Calculated properties

At the rev-vdW-DF2 level, Bi1 Ga1 I1 [P-3m1] shows a computed bandgap energy of 0.0 eV.
According to PBE, Sn2GeSiO8 [Cmm2] has a harmonic average of the effective mass of holes over crystal directions of 1.641 m₀.